DFT results

r2SCAN shifted to the HSE06 gap run on ordered Sr0.5Ca0.5AgF3 (P2_1/c, #14) finished: index of refraction at 589 nm for light polarized perpendicular to the ab-plane = 1.56, b-axis refractive index at 589 nm = 1.57, refractive index n_a at 589 nm = 1.57
r2SCAN+rVV10 shifted to the HSE06 gap run on C14H10FNOS (P-1, #2) finished: 589 nm refractive index along an indicatrix axis inclined at 16° to b = 1.57, refractive index at 589 nm in a direction 29° from the a axis = 2.02, refractive index (589 nm, 46° from c) = 2.50
r2SCAN+rVV10 shifted to the HSE06 gap run on K2CaCu2Cl6 (C2/m, #12) finished: n_c(589 nm) = 1.71, b-axis refractive index at 589 nm = 1.72, refractive index at 589 nm normal to the bc plane = 1.75
r2SCAN+rVV10 shifted to the HSE06 gap run on C10H10N2NiS8 (P21/c) finished: b-axis refractive index at 589 nm = 1.88, index of refraction at 589 nm for light polarized perpendicular to the ab-plane = 1.91, refractive index n_a at 589 nm = 2.45
r2SCAN shifted to the HSE06 gap run on AgSeH (Ama2) finished: refractive index n_a at 589 nm = 2.42, b-axis refractive index at 589 nm = 2.71, n_c(589 nm) = 2.66
r2SCAN shifted to the HSE06 gap run on RbNbSi3O9 (P-6c2, #188) finished: n_o(589 nm) = 1.70, n_c(589 nm) = 1.75
r2SCAN+U shifted to the HSE06 gap run on Ba2CaCuMn2F14 (C2/c, #15) finished: refractive index (589 nm, 19° from c) = 1.55, b-axis refractive index at 589 nm = 1.57, refractive index at 589 nm in a direction 23° from the a axis = 1.58
r2SCAN+rVV10 shifted to the HSE06 gap run on 4H-CdBr2 finished: n_o(589 nm) = 2.06, n_c(589 nm) = 2.03; vs experimental value: CdBr2 (R-3m): refractive index 1.866 (at 589 nm, least principal value)